Calculated properties

We ran PBEsol on HSE06 geometries on Rh on C's site in C [Fd-3m] (charge 0, spin 1/2, about C3v symmetry, nucleus: C with 4 C at 1.48 to 1.55 Å, 4.34 Å from the atom with the most spin, mean of 3 alike) and found that its isotropic ¹³C hyperfine coupling a is 10.5 MHz, its axial ¹³C hyperfine coupling b (A∥ = a + 2b) is 1.54 MHz and its net spin on the atom (in its Voronoi cell) is 0.018 electrons. We ran PBEsol on HSE06 geometries on C on Si's site next to F on C's site in 4H-SiC [P63mc] (4H polytype, charge +2, spin 1/2, on the hexagonal site of Si and the quasi-cubic site of C, about Cs symmetry, nucleus: C with 3 C at 1.56 to 1.57 Å, part of the defect and with the most spin) and found that its isotropic ¹³C hyperfine coupling a is 54.5 MHz, its axial ¹³C hyperfine coupling b (A∥ = a + 2b) is 42.5 MHz and its net spin on the atom (in its Voronoi cell) is 0.403 electrons.